According to r2SCAN+rVV10, a 3-atom Bi cluster on Si(111), with one H on each top Si atom (unreacted with the surface) (remark: this method missed its lab check) has an energy of the heaped or upright form less the flat-lying form of 0.03 eV.